Computed values

At the SG4 level, Cd2Zn2Y2Mg (space group P-1) (P-1 ordered phase, 43% dissimilar pairs) shows a density of electronic states g(E) within roughly 0.4 eV on either side of the Fermi level of 0.620 states/eV per atom.